Calculated properties

With rev-vdW-DF2, we obtain for CH3CH(C)NCHC adsorbed on Ni(111) a shortest interfacial C–Ni bond, adsorbate C to surface Ni of 1.84 Å, a length of the longest C-C bond within the adsorbed species of 1.54 Å and a longest C-N bond length in the adsorbate of 1.46 Å.

Calculations on CH3CH(CH2)NC(CH2)NC(CH3)CH3* on Ni/Si-terminated NiSi(111) with rev-vdW-DF2 (remark: the surface itself rearranges) yield a shortest interfacial C–Ni bond, adsorbate C to surface Ni of 2.16 Å, a shortest interfacial N–Si bond, adsorbate N to surface Si of 1.81 Å, a shortest interfacial C–Si bond, adsorbate C to surface Si of 1.92 Å, a length of the longest C-C bond within the adsorbed species of 1.55 Å and a longest C-N bond length in the adsorbate of 1.50 Å.

Calculations on CH3N(C)CH2CH2NCH adsorbed on Al/Ni-terminated NiAl(110) with rev-vdW-DF2 yield a shortest interfacial C–Ni bond, adsorbate C to surface Ni of 1.93 Å, a shortest interfacial C–Al bond, adsorbate C to surface Al of 2.21 Å, a shortest interfacial N–Al bond, adsorbate N to surface Al of 1.92 Å, a shortest interfacial N–Ni bond, adsorbate N to surface Ni of 2.11 Å, a longest C-N bond length in the adsorbate of 1.48 Å and an adsorbate C–C bond length of 1.54 Å.

With rev-vdW-DF2, we obtain for adsorbed CH3N(CH)CH3 on the Ni-terminated (100) surface of δ-Ni2Si (axis convention b < a < c) a shortest interfacial C–Ni bond, adsorbate C to surface Ni of 1.85 Å and a longest C-N bond length in the adsorbate of 1.46 Å.